When Ti4CrAlC2 [P-6m2, No. 187] is calculated with r²SCAN, the density of states within about 0.2 eV of the Fermi level is 0.481 states/eV per atom, the spin polarisation near the Fermi level is 23.82 %, the shear modulus (Hill average) is 99.60 GPa, the Young's modulus (Hill average) is 235.7 GPa, the elastic constant C11 is 296.6 GPa and the elastic constant C12 is 59.23 GPa.
When a (1 1 0)-oriented surface of ScPdAuZn [F-43m, No. 216] (9.0 Å thick layer) is calculated with r²SCAN+D3(BJ) (remark: doubtful: the k-mesh, or the interpolation on it, may be too coarse), the density of states within about 0.2 eV of the Fermi level is 0.476 states/eV per atom.
When a (1 1 0)-oriented surface of NbRu5Al4 [P4/mmm, No. 123] (8.6 Å thick layer) is calculated with r²SCAN+SOC, the density of states within about 0.2 eV of the Fermi level is 0.742 states/eV per atom.
When a (1 1 0)-oriented surface of VNi2Ga [P4/mmm, No. 123] (7.4 Å thick layer) is calculated with PBEsol, the density of states within about 0.2 eV of the Fermi level is 0.878 states/eV per atom.
We ran LDA on a (1 1 0)-oriented surface of Ca4Mg5Sc [P4/mmm, No. 123] (10.7 Å thick layer) and found that its density of states within about 0.2 eV of the Fermi level is 0.989 states/eV per atom.
We ran WC on Nb4Ru [C2/m, No. 12] and found that its density of states within about 0.2 eV of the Fermi level is 0.769 states/eV per atom.
We ran LDA on a (1 1 0)-oriented surface of MgCu2In [Fm-3m, No. 225] (4.4 Å thick layer) (remark: doubtful) and found that its density of states within about 0.2 eV of the Fermi level is 0.291 states/eV per atom.
We ran PBEsol on a (1 0 0)-oriented surface of Ti2NbAl5 [I4/mmm, No. 139] (7.8 Å thick layer) and found that its density of states within about 0.2 eV of the Fermi level is 0.715 states/eV per atom.
When a (1 1 0)-oriented surface of Fe4Ge [I4/m, No. 87] (4.4 Å thick layer) is calculated with r²SCAN, the density of states within about 0.2 eV of the Fermi level is 0.847 states/eV per atom, the spin polarisation near the Fermi level is -50.30 % and the largest spin moment on one atom is 2.964 μB.
We ran r²SCAN+SOC on TaPt [P4/mmm] and found that its density of states within about 0.2 eV of the Fermi level is 0.498 states/eV per atom and its mean Fermi velocity is 6.726 10⁵ m/s.
When a (1 1 0)-oriented surface of VPtGa [I4mm, No. 107] (9.8 Å thick layer) is calculated with HISS, the density of states within about 0.2 eV of the Fermi level is 0.415 states/eV per atom.
When Y4Ag2InGa [R-3m, No. 166] is calculated with BEEF-vdW, the density of states within about 0.2 eV of the Fermi level is 0.877 states/eV per atom.
We ran PBEsol on a (110) film of CuAl5 (about 9 Å thick ({111} on the underlying cubic axes), with Mg for the outermost Al) and found that its density of states within about 0.2 eV of the Fermi level is 0.439 states/eV per atom.
We ran HSE06 on a (11-20)-oriented surface of BaGeAs [P-6m2, No. 187] (9.2 Å thick layer) and found that its density of states within about 0.2 eV of the Fermi level is 0.313 states/eV per atom.
We ran PBEsol on ZrNb4Mn5 [P4/mmm] and found that its density of states within about 0.2 eV of the Fermi level is 0.598 states/eV per atom.
When a (110) film of V5Cr3 (about 8 Å thick, with Mo for the outermost Cr) is calculated with LDA (remark: doubtful), the density of states within about 0.2 eV of the Fermi level is 0.827 states/eV per atom.